SiO2 in a low-density amorphous state, reaction Si-O + H2O → Si-OH + H-O of one molecule with one Si-O bond, one 1.63 Å bond screened for low saddle-point and product energies, nearest neighbours 4 O for the attacked Si and 2 Si for the leaving O, whose bond angle is 160° | r2SCAN on r2SCAN+rVV10 geometries (remark: barely checked against measurements; the glass is a bond-switching model; probably about 0.2 eV too low, to judge by coupled cluster on molecules) | TS energy (relative to the isolated molecule and bare glass): 0.62 eV | ΔE‡ relative to the molecule's lowest minimum beside the bond: 1.01 eV